DFT results

r2SCAN+U+rVV10 gives TlHgVCl₄ (P2₁/m) a V_zz(Tl) of -10.4 ×10²¹ V/m², an electric field gradient asymmetry η at the thallium nucleus of 0.69, a V_zz(V) of -1.20 ×10²¹ V/m², an electric field gradient asymmetry η at the vanadium nucleus of 0.20, a V quadrupolar coupling constant C_Q (absolute value) of 1.51 MHz and a highest nuclear quadrupole resonance frequency of vanadium of 0.323 MHz. r²SCAN gives KAuH2F8 (C2/m) an average electron effective mass of 9.10 m_0. r²SCAN predicts that ZrPd₂Si₂ (Cmc2₁) has an elastic constant C11 of 235 GPa, an elastic constant C12 of 134 GPa, an elastic constant C13 of 128 GPa, an elastic constant C22 of 248 GPa, an elastic constant C23 of 136 GPa and an elastic constant C33 of 263 GPa. r²SCAN predicts that Ca₂OsIO₆ (C2/m) has a formation energy of -1.9 eV per atom. r²SCAN gives MgRu₂Sn₂ (P4/mbm) a formation energy of -0.1 eV per atom. r²SCAN predicts that ZrPt₅Sb (P4/mmm) has a real part ε_1 of the complex permittivity for 633 nm light of 19 and an ε_2 at 633 nm of 30. r²SCAN predicts that Ca₂Cu₃AgGe₄ (P4̄m2) has a product of resistivity and electron mean free path along the least favourable axis of 14.9 ×10⁻¹⁶ Ω m². r2SCAN+rVV10 gives YAuSnTe₃ (Pnma) a ΔE(VB1–VB2) of 0.11 eV.